First-principles data

Task: estimate the RPBE//r2SCAN+rVV10 result for the reaction Sc* + 3 F* + CO(g) → Sc vacancy + ScF3(CO)(g) at a top Sc atom (originally bonded to 5 F) on ScF3(100) at its fivefold site (1.62 nm² cell) (remark: not checked against measurements; the vacancy's form may be peculiar to r2SCAN+rVV10).
Answer: ΔE_rxn per atom removed (overall reaction) 4.19 eV

Task: estimate the PBEsol (partly with r2SCAN force constants) + T-matrix and Boltzmann transport result for a Mn substitutional in Si (neutral, 3 unpaired electrons) (remark: the same calculation in r2SCAN missed its lab check; leaves out scattering by the defect's spin or reorientation; rough, as its electronic state depends on the k-points; rough, as an atom is too loosely held to be harmonic).
Answer: defect concentration giving Δκ_L/κ_L,0 = −10% at 300 K 2.7e+17 cm^-3 and defect concentration giving Δκ_L/κ_L,0 = −50% at 300 K 1.3e+19 cm^-3